DFT results

Q: What does PBEsol ΔSCF on r2SCAN+rVV10 geometries give for a C atom (in C2H6Al; bonded to 3 H and Al; one of 2 alike) of the adsorbed product of the step S-H* + AlMe3 → S-AlMe2* + CH4 on Ge(100)-2×1 surface saturated with H–Ge–Ge–SH dimers, all oriented the same way within a row (coverage 0.78 per nm²) (remark: its lab check passed, but had no case like this; the product may have lower forms)?
A: The E_B(C 1s) (adsorbate-free surface E_vac = 0, calibrated to one experimental line) is 288.19 eV.

Task: estimate the r2SCAN ΔSCF on r2SCAN+rVV10 geometries result for a C atom (in C4HF6; bonded to 2 C and F) of reacted hexafluorobutadiene (turned into C4HF6 (with H from the slab, on Hf and O)) on hydroxylated monoclinic HfO2 (001) facet with 7.6 μ-OH groups per nm² (coverage 0.95 per nm²) (remark: its lab check passed, but had no case like this; other products may be lower).
Answer: E_B(C 1s) (adsorbate-free surface E_vac = 0, calibrated to one experimental line) 293.18 eV

Q: What does HSE06 ΔSCF on r2SCAN+rVV10 geometries give for a C atom (in C3H7AlO; bonded to H, O and 2 C) of the adsorbed product of the step O-H* + O-AlMe(OiPr)* → (O)2Al(OiPr)* + CH4 (earlier: AlMe2(OiPr) monomer binds at O-H and loses Me as CH4) on am-Ta2O5 with a surface OH concentration of 4.7 per nm² (coverage 0.79 per nm²) (remark: its lab check passed, but had no case like this; one small patch, and a learned potential made the glass; the surface is metastable, as it has a lower form; the product may have lower forms)?
A: The E_B(C 1s) (adsorbate-free surface E_vac = 0, calibrated to one experimental line) is 291.23 eV.

Task: estimate the HSE06 ΔSCF on r2SCAN+rVV10 geometries result for a C atom (in C12H31MoN4; bonded to 3 H and N; C-N 1.46 Å; one of 3 alike) of reacted Mo(NtBu)2(NMe2)2 (turned into C12H31MoN4 (with H from the slab, on O)) on amorphous Al2O3 with 7.2 OH per nm² (coverage 0.45 per nm²) (remark: its lab check passed, but had no case like this; one small patch, and a learned potential made the glass; the surface is metastable, as it has a lower form; other products may be lower).
Answer: E_B(C 1s) (adsorbate-free surface E_vac = 0, calibrated to one experimental line) 290.63 eV

Q: What does r2SCAN ΔSCF on HSE06 geometries give for an added C atom (bonded to 3 H at 1.08 to 1.09 Å and 1 O at 1.42 Å; 4.8 Å into the amorphous SiO2 from the interface) at an O dangling bond (backed by one Si) with added CH3 (charge 0; 4.8 Å into the amorphous SiO2 from the interface) in a stack of SiO2 film on the Si(001) substrate (remark: atoms' shifts narrowly missed their lab check; one small model of the interface)?
A: The C 1s BE (vs. Si VBM, calibrated to one measured peak) is 286.12 eV.

Q: What does HSE06 ΔSCF on r2SCAN+rVV10 geometries give for a C atom (in C5HF6O2; bonded to 3 F and C; one of 2 alike) of reacted hexafluoroacetylacetone (enol) (split into C5HF6O2 (on Y) and H (on O)) on C-type (bixbyite) Y2O3(111) without adsorbates (coverage 0.52 per nm²) (remark: its lab check passed, but had no case like this; other products may be lower; less sure, as electrons probably drifted into a level that the hole pulls down)?
A: The E_B(C 1s) (adsorbate-free surface E_vac = 0, calibrated to one experimental line) is 298.33 eV.

Q: What does r2SCAN ΔSCF on r2SCAN+rVV10 geometries give for a C atom (bonded to 3 H, and to 3 Rh of the surface) of intact adsorbed CH3 on bare Rh(111) (coverage 1.01 per nm²)?
A: The binding energy of the C 1s photoemission line (zero at the Fermi level, calibrated using one measured line) is 284.02 eV.

Task: estimate the HSE06 ΔSCF on r2SCAN+rVV10 geometries result for a C atom (in C4H13N2Si; bonded to 2 H, N and C; one of 2 alike) of the adsorbed product of the step N-SiH2(NEt2)* + NH2 → N-SiH(NH2)(NEt2)* + H (earlier: SiH2(NEt2)2 binds at N-H and loses NEt2 as HNEt2) on β-Si3N4(0001) with 6.0 NH2 and 6.0 NH per nm² (coverage 0.67 per nm²) (remark: its lab check passed, but had no case like this; the product may have lower forms).
Answer: E_B(C 1s) (adsorbate-free surface E_vac = 0, calibrated to one experimental line) 289.97 eV